bare W(110) slab, reaction SiH(NMe2)3 → Si(NMe2)3* + H* (SiH(NMe2)3 = tris(dimethylamino)silane) at a full inhibitor layer of butanethiol (bound by BuSH → C4H9* + S* + ½ H2; 2.7 per nm²), 1.48 nm² cell by r2SCAN+rVV10 -> Bader charge of the reacting W atom at the transition state 0.28 e, Bader charge of the reacting Si atom at the transition state 2.85 e, Bader charge of the reacting H atom at the transition state -0.43 e